DFT results

Ca₃CrTa₃N₈ (#166) / r2SCAN / modulus of rigidity (G): 133 GPa / Young's modulus of elasticity: 322 GPa / Poisson's ratio σ: 0.21 / ρ_calc: 7.36 g/cc / K: 184 GPa / universal anisotropic index: 0.30
AgHgS (#12) / r2SCAN+rVV10 / nearest-neighbour Ag–S distance: 2.39 Å / nearest-neighbour Hg–S distance: 2.44 Å
I3Cl (Cmc21) / r2SCAN+SOC / valence-band spin splitting: 5 meV / spin-splitting coefficient αVB: 0.10 eV Å / conduction band spin-splitting energy: 4 meV
CoZnSb (#62) / r2SCAN / cobalt 3d occupation number per atom: 8.1 / EF-referenced center of mass of the occupied Co 3d partial DOS: -1.75 eV / zinc 3d occupation number per atom: 10 / EF-referenced center of mass of the occupied Zn 3d partial DOS: -7.64 eV / antimony 5s occupation number per atom: 1.7 / EF-referenced center of mass of the occupied Sb 5s partial DOS: -10.16 eV
KCaTbBr₆ (#163) / r2SCAN+rVV10 / potassium 3p occupation number per atom: 6.0 / mean energy of the filled potassium 3p states measured from the valence band edge: -11.58 eV / terbium 5d occupation number per atom: 1.7 / bromine 4p occupation number per atom: 5.6 / mean energy of the filled bromine 4p states measured from the valence band edge: -1.03 eV
ordered TiGa₀.₅Al₂.₅ (#55) / r2SCAN / EFG Vzz (Ti): -0.56 ×10²¹ V/m² / titanium electric field gradient (EFG) asymmetry parameter: 0.10 / size of the Ti NMR quadrupolar coupling CQ: 3.34 MHz / highest ν_NQR(Ti): 0.715 MHz / EFG Vzz (Ga): 4.97 ×10²¹ V/m² / gallium electric field gradient (EFG) asymmetry parameter: 0.03
FrNiGaF₆ (#74) / r2SCAN+U / Néel temperature TN: 11 K / mean-field ordering temperature: 36 K / Weiss temperature: -36 K / spin wave (SW) bandwidth WSW: 9.2 meV / maximum spin-wave velocity: 5.0 km s⁻¹ / slowest spin-wave velocity vsw: 1.2 km s⁻¹
ScZrAg₂ (#99) / r2SCAN / Sc 3d contribution to N(EF) in states per eV per Sc atom: 1.17 / Zr 4d contribution to N(EF) in states per eV per Zr atom: 1.15 / Ag 4d contribution to N(EF) in states per eV per Ag atom: 0.030
TiIn₂ (#123) / r2SCAN / μ_Ti: 1.02 Bohr magnetons
Rb₂Sc₂PaSe₆ (#12) / r2SCAN+rVV10 / depth of the other spin channel's band edge below the valence band maximum: 1.61 eV / energy of the other spin channel's band edge above the conduction band minimum: 0.08 eV
TaW₄ (#87) / r2SCAN / mean net atomic charge of Ta from Bader analysis: 0.78 e / mean net atomic charge of W from Bader analysis: -0.19 e
NdIrH₆ (#166) / r2SCAN / mean atoms-in-molecules (AIM) basin volume for Nd: 18.1 Å³ / mean atoms-in-molecules (AIM) basin volume for Ir: 18.8 Å³ / mean atoms-in-molecules (AIM) basin volume for H: 5.8 Å³
Ba2Ga3Si (Fmmm) / r2SCAN / ε2 at 3 eV excluding the intraband (Drude) term: 15 / ε2 at 5 eV excluding the intraband (Drude) term: 8.5
Na₂Tc₃O₇ (#2) / r2SCAN / technetium 4d occupation number per atom: 4.9 / mean energy of the filled technetium 4d states measured from the valence band edge: -3.92 eV / oxygen 2p occupation number per atom: 4.9 / mean energy of the filled oxygen 2p states measured from the valence band edge: -4.43 eV
Zr₅Co₂Au₂ (#64) / r2SCAN / Zr 4d contribution to N(EF) in states per eV per Zr atom: 0.99 / Co 3d contribution to N(EF) in states per eV per Co atom: 0.61 / Au 5d contribution to N(EF) in states per eV per Au atom: 0.093
Ba₃SnTa₂O₉ (#164) / r2SCAN / me*: 2.40 m_e
Ba₂AuUS₅ (#36) / r2SCAN+rVV10 / barium 5p occupation number per atom: 6.0 / EF-referenced center of mass of the occupied Ba 5p partial DOS: -12.54 eV / gold 5d occupation number per atom: 9.5 / EF-referenced center of mass of the occupied Au 5d partial DOS: -3.65 eV / uranium 6d occupation number per atom: 2.6 / uranium 5f occupation number per atom: 2.8
Na₂MgScF₇ (#74) / r2SCAN / scandium 3d occupation number per atom: 1.0 / mean energy of the filled scandium 3d states measured from the valence band edge: -2.15 eV / fluorine 2p occupation number per atom: 5.7 / mean energy of the filled fluorine 2p states measured from the valence band edge: -1.34 eV
Mg₃RhAg₂ (#123) / r2SCAN / Rh 4d contribution to N(EF) in states per eV per Rh atom: 0.30 / Ag 4d contribution to N(EF) in states per eV per Ag atom: 0.028
ScZrPdCu (#216) / r2SCAN / mean net atomic charge of Sc from Bader analysis: 1.57 e / mean net atomic charge of Zr from Bader analysis: 1.46 e / mean net atomic charge of Pd from Bader analysis: -1.86 e / mean net atomic charge of Cu from Bader analysis: -1.17 e
Ca₅Mo₂N₇ (#2) / r2SCAN / me*: 2.40 m_e
NaCdAlCl6 (P312) / r2SCAN+rVV10 / me*: 0.46 m_e
AgCuRe₂O₈ (#12) / r2SCAN+rVV10 / electron effective mass mn* (density of states): 3.1 m_e / NC (300 K): 1.4e+20 cm⁻³ / energy of the next conduction band above the lowest one: 0.12 eV / mh*: 5.8 m_e / m*_DOS,h: 15 m_e / NV (300 K): 1.4e+21 cm⁻³
MgGe₂O₅ (#2) / r2SCAN shifted to the HSE06 gap / principal refractive index at 589 nm (50° from b): 1.82 / index of refraction at 589 nm for light polarized 51° from the c-axis: 1.85 / index of refraction at 589 nm for light polarized 48° from the c-axis: 1.87